Simulation summary

With r2SCAN ΔSCF, we obtain for an O atom (neighbours Ga at 1.87 Å (which has 4 O), Ga at 1.87 Å (4 O), Ga at 2.07 Å (3 O); 3.14 Å from the defect) at an O vacancy (charge 0; the missing O was bonded to 3 Ga; nearest metals Ga at 1.4 Å, Ga at 1.5 Å, Ga at 2.8 Å, Ga at 3.4 Å and Ga at 3.6 Å) in amorphous gallium zinc oxide with an atomic Ga:Zn ratio of 2:1 (remark: not checked against measurements; a learned potential made the glass; includes a lasting rearrangement of the glass) a ΔE$_B$(O 1s) with respect to the pristine-film O average of -0.06 eV. Calculations on an O atom (neighbours Ga at 1.98 Å (which has 4 O), In at 2.16 Å (6 O), In at 2.33 Å (5 O), In at 2.56 Å (6 O); 2.78 Å from the defect) at interstitial H (charge -1; as H on metal; nearest metals Ga at 1.7 Å, In at 2.2 Å, Ga at 2.8 Å, Zn at 2.9 Å and In at 3.0 Å) in amorphous 2:3:1 indium-gallium-zinc oxide with r2SCAN ΔSCF (remark: not checked against measurements; a learned potential made the glass; usually not the lowest form at this charge; includes a lasting rearrangement of the glass; without the cell's charged background, about 0.2 eV higher per unit of positive charge) yield a ΔE$_B$(O 1s) with respect to the pristine-film O average of -0.35 eV. Calculations on an O atom (bonded to C and Hf, and to Mo of the surface) of intact adsorbed Hf(MeCp)2Me(OMe) on adsorbate-free Mo (110) facet (areal coverage of 0.65 per square nanometer) with PBEsol ΔSCF on r2SCAN+rVV10 geometries (remark: not checked against measurements; partly dissociated, with a bond stretched by over 18%; at best metastable, as a reacted form is lower) yield a core-level O 1s binding-energy shift (relative to O bonded to C and Hf in gaseous Hf(MeCp)2Me(OMe), after adding the adsorbate-free surface's work function) of 0.38 eV. With HSE06 ΔSCF on r2SCAN geometries, we obtain for an O atom (neighbours In at 2.11 Å (which has 5 O), In at 2.11 Å (5 O), In at 2.12 Å (5 O); 2.59 Å from the defect) at an O vacancy (charge +2; the missing O was bonded to 4 In; nearest metals In at 2.3 Å, In at 2.5 Å, In at 2.6 Å, Zn at 3.2 Å and In at 3.4 Å) in amorphous 4:2:3 indium-gallium-zinc oxide (remark: not checked against measurements; a learned potential made the glass; without the cell's charged background, about 0.2 eV higher per unit of positive charge) a ΔE$_B$(O 1s) with respect to the pristine-film O average of -0.19 eV.